Calculated properties

ordered In0.5Ga0.5Se (space group P63mc, #186) was studied in r2SCAN+rVV10, where its electron effective mass equals 0.11 m_e.
Within r2SCAN, ordered MgH2Mo0.5W0.5O5 (space group P1, #1) (remark: doubtful) is found to have an electron effective mass of 5.44 m_e.
YScTa2O8 (space group P1) was studied in PBEsol, where its electron effective mass equals 2.03 m_e.
ordered In0.5Al0.25Ga0.25P0.75As0.25 (space group Amm2, #38) was studied in r2SCAN, where its electron effective mass equals 0.12 m_e.
Zn6TeSO4 (space group Cm) was studied in PBE, where its electron effective mass equals 0.12 m_e.
ordered Cs0.5Rb0.5TlCl3 (space group F-43m, #216) was studied in PBEsol, where its electron effective mass equals 0.25 m_e.
vacancy-ordered double perovskite Cs2TeCl6 was studied in r2SCAN, where its electron effective mass equals 0.63 m_e.
GaAlInN3 (space group Cc, #9) was studied in r2SCAN+D3(BJ), where its electron effective mass equals 0.21 m_e.
anti-Ruddlesden-Popper Ca4Sb2O (space group I4/mmm) was studied in PBE, where its electron effective mass equals 0.22 m_e.
A two-dimensional structure of InSe (space group R3m, #160) (2-layer slab) was studied in optB88-vdW, where its electron effective mass equals 0.15 m_e.
Within r2SCAN+D3(BJ)-ATM+SOC, NaLiNb2Br12 (space group Pc) (remark: doubtful) is found to have an electron effective mass of 2.23 m_e.
Within optB86b-vdW, WMoO6 (space group Pm) (remark: doubtful) is found to have an electron effective mass of 0.85 m_e.